First-principles data

GaC (P6<sub>3</sub>/mmc) was studied in LAK (remark: doubtful), where its avg. Fermi velocity v<sub>F</sub> equals 7.456 10⁵ m/s.
Within HSE03, a two-dimensional structure of Cr<sub>4</sub>S<sub>3</sub>OBr<sub>4</sub> (remark: doubtful: the step to a band edge, which was taken from another method's bands, may not hold here) is found to have an electron affinity (EA) of 5.09 eV.
Nb<sub>4</sub>C<sub>3</sub>Ge (P6<sub>3</sub>/mmc) was studied in PET-OMat-S (machine-learned potential), where its Hill-averaged shear modulus G<sub>H</sub> equals 136.3 GPa, its E<sub>VRH</sub> equals 342.4 GPa, its elastic stiffness coefficient c<sub>11</sub> equals 392.3 GPa, its elastic stiffness coefficient c<sub>12</sub> equals 129.5 GPa, its elastic stiffness coefficient c<sub>13</sub> equals 168.1 GPa and its elastic stiffness coefficient c<sub>33</sub> equals 388.6 GPa.
Within DFT (PBEsol), a two-dimensional structure of VReSe<sub>2</sub>S<sub>2</sub> (+1% in-plane uniaxial strain perpendicular to the shortest lattice vector, other dimensions fixed) (remark: doubtful) is found to have an E<sub>vac</sub> − E<sub>VBM</sub> of 5.40 eV.
Within DFT (PBEsol), InScO<sub>3</sub> (R3c) (at 15 GPa) is found to have a relative volume change of -7.255 %.
Within rSCAN, a two-dimensional structure of NbS<sub>2</sub>I<sub>2</sub> is found to have an electron affinity (EA) of 4.10 eV.
Within revPBE, Ge3SSeTe (Imm2) is found to have a ΔE<sub>f</sub> of -0.20 eV per atom.
Within DFT (PBE), TlLuO2 (R-3m) is found to have a hole eff. mass (directional harmonic avg.) of 0.553 m_e.
Within PET-OMat-S (machine-learned potential), MnCoPd (I4mm) is found to have a lowest zone-centre optic mode frequency (negative when imaginary) of 145.5 cm^-1.
SnGe<sub>3</sub>Te<sub>4</sub> (Cm) was studied in DFT (PBEsol), where its volume equals 27.3 Å3/atom.
Within DFT (PBE), Cu<sub>3</sub>Bi (Fm-3m) is found to have a volume of 16.8 Å3/atom.
Within DFT (PBEsol), Sc<sub>2</sub>RuBiO<sub>6</sub> (R3) (+1.5% biaxial strain parallel to (0001), zero out-of-plane strain) (remark: doubtful: the smearing may have much effect on the result) is found to have a net magnetic moment μ of 0.10 μB/atom.